At the PBEsol+D3(BJ) level, tetragonal lanthanum oxychloride (+4.5% (100) biaxial strain, out-of-plane dimension fixed) shows a calculated minimum direct energy gap of 4.155 eV.

According to GLLB-SC, CSi₉ in I4̄, #82 has a calculated minimum direct energy gap of 1.725 eV.